Computed values

Measurements on unstrained BeTe (F-43m) find a smallest direct gap of 4.1 eV (298 K). GW (G0W0@PBEsol) gives wurtzite BeTe (-2.25% (0001) biaxial strain, out-of-plane dimension fixed) a calculated smallest direct gap of 4.010 eV.

AM05 gives rhombohedral SnSb7 [R3m, #160] (uniaxial strain ε = +1% along [11-20]) a density of states within about 0.2 eV of the Fermi level of 0.345 states/eV per atom.